Calculated properties

With rev-vdW-DF2, we obtain for Hf(MeCp)2 adsorbed on Hf/N-terminated HfN(100) a minimum bond length from adsorbed-species hafnium to surface nitrogen of 2.21 Å, a shortest bond from adsorbate Hf to surface Hf of 3.29 Å, a minimum bond length from adsorbed-species carbon to surface hafnium of 2.50 Å, a minimum bond length from adsorbed-species hydrogen to surface hafnium of 2.22 Å, a length of the longest Hf-C bond within the adsorbed species of 2.69 Å and a max. C-C bond length (adsorbate) of 1.50 Å.